First-principles data

With rev-vdW-DF2, we obtain for the reaction 2 Ni(iPr-dad)2(g) + 3 AlI3(g) → Ni2Al3(s) + 8 CH3CCH(g) + 8 HCN(g) + 15/2 H2(g) + 9 HI(g) (iPr-dad: 1,4-diisopropyl-1,4-diazabutadiene) (remark: this method missed its lab check, putting depositions too far uphill) a ΔE_el for the reaction of 37.88 eV, a reaction free energy at 200 °C with each gas at 1 bar of 13.44 eV, a reaction free energy at 300 °C with each gas at 1 bar of 9.21 eV and a reaction free energy at 400 °C with each gas at 1 bar of 4.97 eV.
With r²SCAN+rVV10//rev-vdW-DF2, we obtain for the reaction HfCl4(g) + 5/2 SiHCl3(g) + 3/2 H2(g) → HfSi(s) + 3/2 SiCl4(g) + 11/2 HCl(g) (remark: this method missed its lab check, putting depositions too far uphill) a ΔE_el for the reaction of 5.27 eV, a reaction free energy at 200 °C with each gas at 1 bar of 4.16 eV, a reaction free energy at 300 °C with each gas at 1 bar of 3.93 eV and a reaction free energy at 400 °C with each gas at 1 bar of 3.71 eV.